DFT results

r2SCAN gives rocksalt ZnS in Fm3̄m, no. 225 (initial symmetry R3̄m) an energy relative to wurtzite of 311.6 meV/atom.